DFT results

At the HSE12s level, SrPt4Ga2Al in R-3m shows a N(E) within ~0.4 eV of E_F of 0.316 states/eV per atom.
According to HSE06, GeN8Si4Sn in I-4 has a unit-cell edge length a of 6.635 Å and a length of lattice vector c of 6.741 Å.
According to evGW0@PBEsol, the neutral O vacancy (next to 1 Al, 1 In and 1 Zn) in AlInO4Zn in Cmcm (28-atom cell) has a calculated maximum gap around the Fermi energy of 3.120 eV and a calculated energy separation between the highest filled and lowest empty states of 3.120 eV.
Measurements on In0.5Al0.5N (alloy, wurtzite, P63mc) find an optical gap of 2.56 eV (film, sputtered on sapphire, degenerate n-type 10^20-10^21 cm-3, Burstein-Moss shifted). According to r2SCAN+D3(BJ), ordered In0.5Al0.5N in Cm has a calculated maximum gap around the Fermi energy of 1.763 eV and a calculated energy separation between the highest filled and lowest empty states of 1.763 eV.
At the PBEsol level, IrKSeTe in C2/m shows an average volume per atom of 25 Å³ per atom.
At the PBEsol level, the (010) surface of Li2PtO3 in C2/m (13.5 Å film) shows a work function of 5.2 eV.
At the PET-MAD-S 1.6 (machine-learned potential) level, Au3CuIn2Sn6 in P-3m1 shows an average volume per atom of 24 Å³ per atom.
At the HSE06+D3(BJ) level, In substituting for Bi in Pt2BiSe3 in R-3m (1 in 4) shows a substitutional energy of -0.6 eV.
At the HSE06 level, a (010)-oriented surface of Cd5S3SeTe in Imm2 (6.4 Å film) shows an ionisation energy of 5.7 eV.
According to r2SCAN, Bi4SY5 in I4/m has a unit-cell edge length a of 9.746 Å and a length of lattice vector c of 6.217 Å.
According to r2SCAN+rVV10, Mn substituting for Al (next to 1 C and 3 N) in Al8C3N4 in R-3m (1 in 24) (remark: doubtful: it includes the strain energy of another functional's geometry) has a substitutional energy of 2.3 eV.
According to r2SCAN, the (110) surface of Sc5PtAu4 in P4/mmm (4.7 Å film) (remark: doubtful) has a N(E) within ~0.2 eV of E_F of 0.916 states/eV per atom.
At the LDA level, the (001) surface of CaMg4Ag2 in P42/mnm (4.5 Å film) (remark: doubtful) shows a N(E) within ~0.2 eV of E_F of 0.423 states/eV per atom.
According to r2SCAN+rVV10, a (101)-oriented surface of Ba2BiCu3O6 in P4/mmm (7.3 Å film) has a calculated bandgap energy of 0.0 eV.
According to HSE06, a (001)-oriented surface of Co4Ge6Ti in I-42m (12.7 Å film) (remark: doubtful: it includes the strain energy of another functional's geometry) has a surface formation energy of 1.6 J/m².
At the PBEsol level, a (10-10)-oriented surface of Ga3Nb2Pt in P6_3/mmc (8.9 Å film) shows a surface formation energy of 1.8 J/m².